Calculated properties

Task: estimate the r²SCAN result for tolovkite (IrSbS) (P213).
Answer: one-dimensional r.m.s. amplitude of vibration of iridium atoms at 0 K 0.026 angstrom, one-dimensional r.m.s. amplitude of vibration of antimony atoms at 0 K 0.030 angstrom and one-dimensional r.m.s. amplitude of vibration of sulfur atoms at 0 K 0.043 angstrom

Q: What does r2SCAN+rVV10 give for Ba6SbP3 (P21/m)?
A: The one-dimensional r.m.s. amplitude of vibration of barium atoms at 0 K is 0.043 angstrom, the one-dimensional r.m.s. amplitude of vibration of antimony atoms at 0 K is 0.044 angstrom and the one-dimensional r.m.s. amplitude of vibration of phosphorus atoms at 0 K is 0.060 angstrom.

Q: What does r2SCAN+rVV10 give for WTeSe (P-6m2)?
A: The one-dimensional r.m.s. amplitude of vibration of tungsten atoms at 0 K is 0.029 angstrom, the one-dimensional r.m.s. amplitude of vibration of tellurium atoms at 0 K is 0.033 angstrom and the one-dimensional r.m.s. amplitude of vibration of selenium atoms at 0 K is 0.037 angstrom.

Task: estimate the r²SCAN result for Sr4RhTaO8 (Cmmm).
Answer: one-dimensional r.m.s. amplitude of vibration of strontium atoms at 0 K 0.041 angstrom, one-dimensional r.m.s. amplitude of vibration of rhodium atoms at 0 K 0.028 angstrom, one-dimensional r.m.s. amplitude of vibration of tantalum atoms at 0 K 0.026 angstrom and one-dimensional r.m.s. amplitude of vibration of oxygen atoms at 0 K 0.061 angstrom

Task: estimate the r²SCAN result for MgZn3Se4 (I-42m).
Answer: one-dimensional r.m.s. amplitude of vibration of magnesium atoms at 0 K 0.059 angstrom, one-dimensional r.m.s. amplitude of vibration of zinc atoms at 0 K 0.049 angstrom and one-dimensional r.m.s. amplitude of vibration of selenium atoms at 0 K 0.043 angstrom

Q: What does r²SCAN give for ScF3 (R-3c)?
A: The one-dimensional r.m.s. amplitude of vibration of scandium atoms at 0 K is 0.042 angstrom and the one-dimensional r.m.s. amplitude of vibration of fluorine atoms at 0 K is 0.072 angstrom.

Q: What does r²SCAN give for BaCuF5 (Immm)?
A: The one-dimensional r.m.s. amplitude of vibration of barium atoms at 0 K is 0.041 angstrom, the one-dimensional r.m.s. amplitude of vibration of copper atoms at 0 K is 0.043 angstrom and the one-dimensional r.m.s. amplitude of vibration of fluorine atoms at 0 K is 0.069 angstrom.

Q: What does r²SCAN give for GdTa3O9 (C2/m)?
A: The one-dimensional r.m.s. amplitude of vibration of gadolinium atoms at 0 K is 0.032 angstrom, the one-dimensional r.m.s. amplitude of vibration of tantalum atoms at 0 K is 0.026 angstrom and the one-dimensional r.m.s. amplitude of vibration of oxygen atoms at 0 K is 0.054 angstrom.